Simulation summary

compound  symmetry  functional  result
Zr2HfSc9  P4/mmm, no. 123  DFT (r2SCAN)  shear modulus 28.5 GPa; E 74.1 GPa; Poisson coefficient 0.30; crystallographic density Dx 4.39 g/cm³; modulus of hydrostatic compression 62.3 GPa; universal anisotropy 1.0
Ga2VZr2  P4/mbm, no. 127  DFT (r2SCAN)  magnetic moment per atom 0.0 Bohr magnetons per atom